Calculated properties

HISS gives the Mg_Si–Hf_Si pair in beta-silicon nitride (net spin 0 μB at charge 0 and 1 μB at charge -1) a mass-weighted displacement ΔQ between the charge states (0/-1) of 4.48 amu^½ Å and a largest displacement of an atom between the charge states (0/-1) of 0.88 Å. HISS gives Os_Mg in magnesium oxide (MgO) (net spin 2 μB at charge +2 and 1 μB at charge +1) a mass-weighted displacement ΔQ between the charge states (+2/+1) of 1.05 amu^½ Å and a largest displacement of an atom between the charge states (+2/+1) of 0.10 Å. DFT-HSE06 predicts that the W_In–Hf_In pair in IGZO (InGaZnO4) (space group P2/m, #10) (with its cations ordered, on the In site with 6 O neighbours at a mean 2.19 Å and the In site with 6 O neighbours at a mean 2.19 Å, net spin 1 μB at charge +3 and 2 μB at charge +2, in a metastable form at charge +3) (remark: the pair isn't bound at some charges) has a mass-weighted displacement ΔQ between the charge states (+3/+2) of 2.17 amu^½ Å and a largest displacement of an atom between the charge states (+3/+2) of 0.11 Å. DFT-r2SCAN predicts that a vacancy of O next to a vacancy of Zr in HfZrO4 (space group Pc) (on the O site with 2 Hf + 1 Zr neighbours at a mean 2.11 Å, net spin 0 μB at charge +2 and 1 μB at charge +1, in a metastable form at charge +2) (remark: a lower electronic state was found; one charge would lose its carrier to a band) has a mass-weighted displacement ΔQ between the charge states (+2/+1) of 3.66 amu^½ Å and a largest displacement of an atom between the charge states (+2/+1) of 0.60 Å. DFT-HSE06 gives Ni_Al in α-alumina (net spin 1 μB at charge 0 and 2 μB at charge -1) a mass-weighted displacement ΔQ between the charge states (0/-1) of 1.39 amu^½ Å and a largest displacement of an atom between the charge states (0/-1) of 0.12 Å. DFT-HSE06 gives Fe_Ti in rutile (titanium dioxide) (net spin 4 μB at charge 0 and 5 μB at charge -1) (remark: depends on the cell's size) a mass-weighted displacement ΔQ between the charge states (0/-1) of 2.69 amu^½ Å and a largest displacement of an atom between the charge states (0/-1) of 0.14 Å. DFT-HSE06 predicts that O_i near the a-Al2O3/a-SiO2 interface (2.0 Å into the amorphous Al2O3 from interface 1, bonded to 1 Al + 1 O at charge +1, bonded to 3 Al at charge -2) (remark: one site in one model; includes a wider rearrangement of the stack; not converged with the cell's size; its depth differs with its charge; this method missed its lab check; includes rebonding) has a mass-weighted displacement ΔQ between the charge states (0/-2) of 18.3 amu^½ Å. DFT-HSE06 predicts that substitutional nitrogen (N_O) near the interface in an amorphous Al2O3-on-InGaZnO4 stack, both layers amorphous (0.6 Å into the amorphous InGaZnO4 from interface 2, at a site bonded to 1 Al + 1 Ga + 1 In) (remark: one site in one model; a metastable level; the glass itself may hold the carrier; includes a wider rearrangement of the stack; not converged with the cell's size; an unsure charge correction; this method missed its lab check; includes rebonding) has a mass-weighted displacement ΔQ between the charge states (+2/+1) of 16.8 amu^½ Å. DD-r2SCAN gives the Si_i–Sb_Si pair in silicon (Si) (net spin 0 μB at charge +1 and 1 μB at charge 0, in a metastable form at charge +1 and 0) a mass-weighted displacement ΔQ between the charge states (+1/0) of 1.26 amu^½ Å and a largest displacement of an atom between the charge states (+1/0) of 0.10 Å. DFT-r2SCAN gives Fe_i in monoclinic hafnium oxide (space group P21/c, #14) (net spin 3 μB at charge +3 and 4 μB at charge +2) (remark: the spin is unsure) a mass-weighted displacement ΔQ between the charge states (+3/+2) of 2.07 amu^½ Å and a largest displacement of an atom between the charge states (+3/+2) of 0.14 Å. DFT-HSE06 gives interstitial oxygen near the 4H-SiC(11-20)/SiO2 interface (1.4 Å into the 4H-SiC from interface 1, bonded to 2 Si at charge +2, bonded to 3 Si at charge -2) (remark: one site in one model; one charge is only metastable; includes a wider rearrangement of the stack; its rebonding leaves an atom further out short of a bond; the defect moves or rebonds away from this site; this method missed its lab check) a mass-weighted displacement ΔQ between the charge states (+2/+1) of 1.5 amu^½ Å. HISS gives the V_As–O_As pair in gallium arsenide (GaAs) (net spin 0 μB at charge +2 and 1 μB at charge +1, in a metastable form at charge +2) (remark: one charge is never the lowest (negative U)) a mass-weighted displacement ΔQ between the charge states (+2/+1) of 6.59 amu^½ Å and a largest displacement of an atom between the charge states (+2/+1) of 0.55 Å.